Computed values

Cd$_{3}$Zn$_{4}$S$_{6}$Se (space group R3m, rhombohedral) was studied in PET-MAD-S 1.6 (machine-learned potential) (remark: without LO-TO splitting), where its highest-frequency Γ mode without LO–TO splitting equals 343 cm^-1.
HfAu$_{4}$ (space group I4/m, tetragonal) was studied in DFT-PBEsol, where its N(E) within ~0.2 eV of E$_{F}$ equals 0.283 states/eV per atom.